First-principles data

[strained cells' stresses (r²SCAN+rVV10)] ZrBr₂ in R3̄m, no. 166, temperature: 600, bands: hse06, carriers: electrons, doping: 19: longitudinal modulus, as AMSET was given it = 65 GPa
[strained cells' stresses (r²SCAN+rVV10)] ordered Sn₀.₅Ge₀.₅Te in R3m, no. 160, temperature: 600, bands: hse06, carriers: electrons, doping: 19: longitudinal modulus, as AMSET was given it = 68 GPa
[strained cells' stresses (r²SCAN)] ZrAuIn in F-43m, temperature: 900, bands: hse06, carriers: holes, doping: 19: longitudinal modulus, as AMSET was given it = 193 GPa
[strained cells' stresses (r²SCAN)] ZnSb₂ in P2₁/c, no. 14, temperature: 600, bands: hse06, carriers: holes, doping: 19: longitudinal modulus, as AMSET was given it = 77 GPa
[strained cells' stresses (r²SCAN+rVV10)] Ag₂Ga₂Te₃Se in C2, no. 5: longitudinal modulus, as AMSET was given it = 74 GPa
[strained cells' stresses (r²SCAN+rVV10)] CsInAs4 in C2, temperature: 600, bands: hse06, carriers: electrons, doping: 19: longitudinal modulus, as AMSET was given it = 39 GPa
[strained cells' stresses (r²SCAN+rVV10)] KAlSnSb₂ in P3m1, no. 156, temperature: 300, bands: hse06, carriers: electrons, doping: 19: longitudinal modulus, as AMSET was given it = 59 GPa
[strained cells' stresses (r²SCAN)] Pd3TeO6 in C2/m, temperature: 900, bands: hse06, carriers: electrons, doping: 19: longitudinal modulus, as AMSET was given it = 212 GPa
[strained cells' stresses (r²SCAN+rVV10)] cinnabar-type HgSe, temperature: 600, bands: hse06, carriers: electrons, doping: 19: longitudinal modulus, as AMSET was given it = 44 GPa
[strained cells' stresses (r²SCAN+rVV10)] BiSiTe₃ in R3̄, no. 148, temperature: 600, bands: hse06, carriers: holes, doping: 19: longitudinal modulus, as AMSET was given it = 41 GPa
[strained cells' stresses (r²SCAN+rVV10)] Ga4SnTe9 in P4, temperature: 600, bands: hse06, carriers: electrons, doping: 19: longitudinal modulus, as AMSET was given it = 50 GPa
[strained cells' stresses (r²SCAN)] KBa₃Ce₃PaAs₈ in R3̄m, no. 166, temperature: 600, bands: hse06, carriers: holes, doping: 19: longitudinal modulus, as AMSET was given it = 95 GPa
[strained cells' stresses (r²SCAN+U)] Ag₃Cu₅O₄ in C2/m, no. 12, temperature: 600, bands: hse06, carriers: electrons, doping: 19: longitudinal modulus, as AMSET was given it = 94 GPa
[strained cells' stresses (r²SCAN)] HgAsP in P4₁2₁2, no. 92, temperature: 600, bands: hse06, carriers: electrons, doping: 19: longitudinal modulus, as AMSET was given it = 92 GPa
[strained cells' stresses (r²SCAN+rVV10)] Sr₂BiI in Fd3̄m, no. 227, temperature: 900, bands: hse06, carriers: electrons, doping: 19: longitudinal modulus, as AMSET was given it = 44 GPa
[strained cells' stresses (r²SCAN)] HgCd₂ZnSb₄ in P2₁, no. 4, temperature: 600, bands: hse06, carriers: holes, doping: 19: longitudinal modulus, as AMSET was given it = 73 GPa